- ZrRuS<sub>4</sub> (space group Pnma), no spin: r²SCAN+rVV10 E<sub>f</sub> -1.05 eV per atom
- Sc<sub>2</sub>ZrO<sub>5</sub> (space group P31m): r2SCAN net magnetization 0.00 Bohr magnetons per atom
- MnFeGa<sub>2</sub> (space group R-3m): r2SCAN E<sub>f</sub> -0.15 eV per atom
- Zr<sub>2</sub>TiN<sub>4</sub> (space group Fd-3m): r2SCAN net magnetization 0.00 Bohr magnetons per atom
- CsIn<sub>4</sub>Bi<sub>3</sub> (space group R-3c): r²SCAN+rVV10 volumetric mass density 6.62 g cm⁻³, formation energy ΔE<sub>cp</sub> relative to the most competing phases 47 meV atom⁻¹, energy of cohesion 2.55 eV per atom, density of states at the Fermi level 0.01 per eV per atom
- Rh4SbTe3 (space group P63/mmc): r2SCAN E<sub>f</sub> -0.38 eV per atom
- KFe<sub>5</sub>Ti<sub>5</sub>F<sub>36</sub> (space group P2/m): r²SCAN+U volume per atom 15.1 Å^3/atom
- Ti<sub>2</sub>SeS<sub>2</sub> (space group P2<sub>1</sub>): r²SCAN+rVV10 theoretical energy gap 0.00 eV
- Pa2CrSi2 (space group C2/c): r2SCAN maximum atomic magnetic moment μ<sub>max</sub> 2.82 μ_B, net magnetization 0.00 T, magnitude of the spin polarization at the Fermi level 0.00 %, energy change from FM to the most stable non-FM ordering -40 meV per magnetic atom
- Fe<sub>4</sub>NiPt<sub>2</sub>Ga (space group I4/mmm), (100) surface: r2SCAN work function φ 4.30 eV
- Sc<sub>7</sub>HfO<sub>4</sub>N<sub>4</sub> (space group R-3m): r2SCAN net magnetization 0.00 Bohr magnetons per atom
- AgCu<sub>2</sub>PO<sub>4</sub> (space group P4/n): r²SCAN+rVV10 theoretical minimum direct band gap 0.32 eV